DFT results

| Compound | Case | Functional | Remark | Initial-state O 1s binding-energy shift (relative to its element's mean in the defect-free film) [eV] | Initial-state O 1s binding-energy shift (relative to the same atom without the defect) [eV] |
|---|---|---|---|---|---|
| amorphous InGaZnO4 | O atom (bonded to 1 Ga and 2 Zn; 2.00 Å from the defect) at interstitial H (charge +1; as a hydroxyl; nearest metals Ga at 2.5 Å, Ga at 2.6 Å, In at 2.6 Å, Ga at 2.9 Å and Zn at 3.1 Å) | r²SCAN | not checked against measurements; a learned potential made the glass; without the cell's charged background, about 0.2 eV higher per unit of positive charge; with the core hole its sign may differ | 0.13 | 0.46 |